Computed values

When Ca₂Rh₂Zn₃ (C2/m) is calculated with DFT (r2SCAN), the principal component of the electric field gradient at the calcium site is -3.52 ×10²¹ V/m², the Ca quadrupolar asymmetry parameter η_Q is 0.58, the magnitude of e²qQ/h at the Ca site is 3.47 MHz, the highest pure quadrupole resonance frequency of calcium is 0.718 MHz, the principal component of the electric field gradient at the rhodium site is 6.74 ×10²¹ V/m² and the Rh quadrupolar asymmetry parameter η_Q is 0.65.
When La₆AuGe₂ (Immm) is calculated with DFT (r2SCAN), the minimum Ge–Ge interatomic distance is 2.51 Å, the first-neighbor distance r(La–Ge) is 3.05 Å and the first-neighbor distance r(La–Au) is 3.17 Å.
We ran DFT (r2SCAN) on Mn₅Pd₆Ag (Immm) and found that its highest spin moment in any atom-centred sphere is 4.18 μB.
When KLiHfCl₆ (P3̄1c) is calculated with r²SCAN+rVV10, the energy above the hull (EAH) is 18 meV per atom, the cohesion energy is 4.13 eV per atom, the calculated density is 2.97 g/cm³ and the formation energy with SOC is -2.233 eV per atom.
We ran r²SCAN+rVV10 on C₇H₆N₄NiS₂ (P2₁/c) and found that its V/N is 13.1 Å^3/atom.
We ran r²SCAN+rVV10 on K₃Pm₂DyTe₆ (C2/m) and found that its m_h* (∥ b) is 0.38 m₀, its hole effective mass along the a axis is 0.39 m₀ and its effective mass of holes along c* is 2.1 m₀.
When Zr₂Au₃ (I4/mmm) is calculated with DFT (r2SCAN), the density of states at the Fermi energy is 0.62 per eV per atom.
When Ba2PuHfO6 (R-3) is calculated with DFT (r2SCAN), the magnetic moment is 0.00 μB/atom.
We ran r²SCAN + spin-orbit coupling on antifluorite potassium hexachloroplatinate(IV) and found that its SOC-induced valence-band spin splitting is 0.00 meV, its α (VB spin splitting) is 0.00 eV Å, its conduction-band spin splitting is 0.00 meV and its conduction-band spin-splitting coefficient α is 0.00 eV Å.
When Li₃Tl₃CdCl₈ (R3̄m) is calculated with r²SCAN+rVV10, the m_h* (ab plane) is 3.0 m₀ and the c-axis hole mass m_h,c is 0.38 m₀.
When Ti₄Mo₃Pt (Pmmm) is calculated with DFT (r2SCAN), the average Ti Bader charge is 1.20 e, the average Mo Bader charge is -0.98 e and the average Pt Bader charge is -1.87 e.
When Ba2GeP2 (P21/c) is calculated with r²SCAN+rVV10 shifted to the HSE06 gap, the computed E_onset − E_g is 0.28 eV, the direct absorption onset at α = 10 μm⁻¹ is 1.63 eV, the direct absorption coefficient at 589 nm is 15 per μm and the ideal solar cell efficiency for a 0.5 μm thick absorber with direct absorption only is 23.3 %.
We ran r²SCAN+U on barium iron molybdate (Immm) and found that its number of 2p electrons per oxygen atom in filled states is 5.0 and its O 2p-band center vs. VBM (occupied states) is -3.71 eV.
We ran DFT (r2SCAN) on Sr₄Pd₂Pt (R3̄m) and found that its average Sr Bader charge is 1.27 e, its average Pd Bader charge is -1.71 e and its average Pt Bader charge is -1.65 e.
When NaCu₂ZrCl₈ (P1̄) is calculated with r²SCAN+rVV10, the magnetic moment is 0.08 μB/atom.
We ran r²SCAN+U on Rb₂UCl₅F (Cm) and found that its number of 3p electrons per chlorine atom in filled states is 5.4, its Cl 3p-band center vs. VBM (occupied states) is -2.62 eV, its number of 2p electrons per fluorine atom in filled states is 5.4 and its F 2p-band center vs. VBM (occupied states) is -5.01 eV.
We ran DFT (r2SCAN) on MnFeGa (P6₃/mmc) and found that its slope of ln(magnetic moment) vs. ln(volume) is 0.65 and its bulk modulus is 127 GPa.
When Li₅RuO₅ (C2/m) is calculated with DFT (r2SCAN), the spacing between the uppermost valence band and the next one of like spin is 0.02 eV.
When Pd₁₄AgSb (P4/mmm) is calculated with DFT (r2SCAN), the real part of the dielectric function at 633 nm is -12 and the imaginary part of the dielectric function at 633 nm is 20.
We ran DFT (r2SCAN) on TiTaCo₂ (P4/mmm) and found that its slope of ln(magnetic moment) vs. ln(volume) is 1.12 and its bulk modulus is 188 GPa.
We ran DFT (r2SCAN) on BiMg₂O₄ (C2/m) and found that its heat of formation is -2.05 eV per atom.
When SrMgInGe₂ (I4̄m2) is calculated with DFT (r2SCAN), the minimum Ge–Ge interatomic distance is 2.68 Å, the first-neighbor distance r(In–Ge) is 2.81 Å, the first-neighbor distance r(Mg–Ge) is 2.81 Å and the first-neighbor distance r(Sr–Ge) is 3.41 Å.
When KCuC2 (P42/mmc) is calculated with DFT (r2SCAN), the r²SCAN bandgap excluding SOC is 2.00 eV.
When RbCuI2Br6 (P-1) is calculated with hybrid DFT (HSE06), the computed energy band gap is 0.79 eV.
We ran DFT (r2SCAN) on Fe₄Rh₃Pt₂ (C2/m) and found that its V/N is 13.8 Å^3/atom.
We ran DFT (r2SCAN) on Ca₆PdPt₂ (Immm) and found that its interband part of Im ε(ω) at a photon energy of 3 eV is 3.5 and its interband part of Im ε(ω) at a photon energy of 5 eV is 3.4.
We ran DFT (r2SCAN) on IrPd₃Pt₄ (I4/mmm) and found that its V/N is 15.0 Å^3/atom.
We ran DFT (r2SCAN) on Y₂MgInN (P4/mmm) and found that its real part of the dielectric function at 633 nm is 8.0 and its imaginary part of the dielectric function at 633 nm is 14.
We ran r²SCAN+rVV10 on CuNiMnTe₃ (P2₁/m) and found that its density of states at the Fermi level with spin-orbit coupling is 0.42 per eV per atom.
We ran DFT (r2SCAN) on MgFePd₄Ga₂ (P4/mmm) and found that its product of resistivity and electron mean free path along the least favourable axis is 15.5 ×10⁻¹⁶ Ω m².
We ran DFT (r2SCAN) on Eu₃Ga₂P₄ (C2/c) and found that its Bader volume averaged over Eu sites is 20.9 Å3, its Bader volume averaged over Ga sites is 14.9 Å3 and its Bader volume averaged over P sites is 29.9 Å3.
When HgMn₂SnCl₈ (P2/m) is calculated with r²SCAN+U+rVV10, the absolute value of the spin moment μ_S at the Mn site (SOC included) is 4.50 μB.